- WGeSi(100) slab (space group Cmcm), film thickness 6.9 Å: LDA (remark: doubtful) near-Fermi-level density of states (DOS, window half-width ≈ 0.2 eV) 0.645 states/eV per atom
- HfSnSe2Te2 (space group Pm): LDA near-Fermi-level density of states (DOS, window half-width ≈ 0.2 eV) 0.242 states/eV per atom